formula & symmetry & theory & result \\
\hline
rhombohedral LaCsO$_{2}$ & R3m, No. 160 & HSE06+BSE & index of refraction at 589 nm (excitons included) 2.096 \\
monoclinic ordered In$_{0.5}$Ga$_{0.5}$Br$_{3}$ & C2, No. 5 & rVV10 & lowest zone-centre optic mode frequency (negative when imaginary) 51.52 cm^-1 \\